* HfO2/SiO2/Si0.75Ge0.25(001) (channel strained to Si), Ge atom (bonded to 3 Si at 2.33 to 2.35 Å and 1 Ge at 2.40 Å; 2.0 Å into the Si0.75Ge0.25 from the Si0.75Ge0.25/SiO2 interface at the channel's upper face) in a stack: r2SCAN ΔSCF on HSE06 geometries (remark: atoms' shifts narrowly missed their lab check; one small model of the interface; the alloy is an ordered stand-in) core-level Ge 2p binding-energy shift (relative to the mean line inside the Si0.75Ge0.25) -0.25 eV